TiSi₂C₃ (space group P3m1), -1.5% biaxial strain parallel to (0001)
functional: mBJ
electron band mass: 0.53 m₀

CdZnSSe (space group P3m1)
functional: PBE+D3(BJ)
electron band mass: 0.11 m₀